According to HSE06, a pair made of Ge incorporated on the Ga sublattice and Li incorporated on the Ga sublattice in gallium nitride (charge 0, spin 1/2, about Cs symmetry, nucleus: Ga with 4 N at 1.93 to 1.95 Å, 1.94 Å from the atom with the most spin) has a nuclear quadrupole coupling constant (NQCC) of gallium-69 of 14.1 MHz, a quadrupole asymmetry parameter of 0.15, an atomic spin population (Voronoi partitioning) of -0.005 electrons, a s-projected spin magnetization within the atom's PAW sphere of -0.005 electrons, a net p-electron spin within the atom's projector augmented-wave sphere of -0.011 electrons and an atomic d spin population ρd (PAW sphere) of 0.009 electrons.